Relaxed structures from a DFT study of Cl on S's site in free-standing monolayer MoS2 (2H) under 4% biaxial tension

They can include metastable forms and reference structures, such as a clean host or a free molecule. Learned potentials proposed many of the starting structures, and made any amorphous part.

A slab (ClMo36S71, charge -1, net moment 2 μB), relaxed in HSE06:
108
Lattice="19.6581 0 0 -9.829 17.0244 0 0 0 19" pbc="T T F"
S 6.563 1.891 7.946
S 9.829 1.89 7.941
S 13.096 1.89 7.946
S 8.194 4.731 7.945
S 11.465 4.731 7.945
S -3.28 7.576 7.947
S 0.001 7.577 7.947
S 3.281 7.575 7.947
S 6.556 7.568 7.945
S 9.829 7.567 7.943
S 13.103 7.568 7.945
S -4.913 10.405 7.941
S -1.637 10.409 7.94
S 1.638 10.409 7.94
S 4.914 10.405 7.941
S 8.191 10.401 7.945
S 11.468 10.401 7.945
S -6.547 13.234 7.946
S -3.271 13.24 7.94
S 0 13.241 7.938
S 3.272 13.239 7.94
S 6.548 13.234 7.947
S -4.906 16.074 7.947
S -1.634 16.075 7.94
S 1.634 16.075 7.94
S 4.907 16.074 7.947
S -0.001 1.893 8.043
S 3.295 1.898 7.96
S 16.362 1.897 7.96
S -1.652 4.743 7.96
S 1.652 4.741 7.961
S 4.924 4.734 7.954
S 14.735 4.734 7.954
S 9.83 13.232 7.954
S -8.187 16.06 7.96
S 8.188 16.061 7.961
Mo -3.273 11.351 9.449
Mo 0 11.355 9.448
Mo 3.274 11.351 9.449
Mo -1.634 14.185 9.447
Mo 1.634 14.185 9.447
Mo 0 17.022 9.448
Mo 4.939 2.84 9.462
Mo 8.199 2.837 9.451
Mo 11.46 2.837 9.451
Mo 14.72 2.84 9.462
Mo 1.71 2.876 9.472
Mo 17.947 2.879 9.471
Mo 0.001 5.697 9.461
Mo 3.291 5.693 9.462
Mo 6.56 5.679 9.454
Mo 9.829 5.677 9.451
Mo 13.098 5.679 9.454
Mo 16.368 5.694 9.462
Mo -4.917 8.52 9.451
Mo -1.637 8.526 9.451
Mo 1.639 8.526 9.451
Mo 4.918 8.519 9.451
Mo 8.193 8.511 9.452
Mo 11.466 8.511 9.452
Mo -6.548 11.344 9.451
Mo 6.549 11.344 9.451
Mo 9.83 11.342 9.454
Mo -4.903 14.181 9.45
Mo 4.904 14.181 9.451
Mo 8.183 14.166 9.462
Mo 11.477 14.165 9.462
Mo 9.831 16.945 9.472
Mo -6.535 17.015 9.46
Mo -3.265 17.018 9.45
Mo 3.265 17.018 9.451
Mo 6.535 17.014 9.461
S 3.317 1.888 10.966
S 6.573 1.886 10.96
S 9.829 1.888 10.958
S 13.085 1.886 10.961
S 16.341 1.888 10.966
S 4.93 4.737 10.964
S 8.197 4.729 10.959
S 11.462 4.73 10.959
S 14.729 4.738 10.963
S -1.655 4.766 10.965
S 1.656 4.765 10.965
S -3.281 7.587 10.961
S 0.001 7.586 10.96
S 3.282 7.586 10.96
S 6.556 7.571 10.959
S 9.829 7.567 10.96
S 13.103 7.571 10.959
S -4.911 10.406 10.958
S -1.636 10.413 10.957
S 1.637 10.413 10.957
S 4.912 10.406 10.958
S 8.189 10.399 10.959
S 11.47 10.399 10.959
S -6.538 13.227 10.96
S -3.268 13.239 10.957
S 0 13.242 10.957
S 3.269 13.238 10.957
S 6.539 13.227 10.96
S 9.83 13.224 10.964
S -8.167 16.046 10.966
S 8.169 16.046 10.965
S -4.898 16.069 10.959
S -1.631 16.073 10.957
S 1.632 16.073 10.957
S 4.898 16.069 10.96
Cl 0.001 1.892 11.062
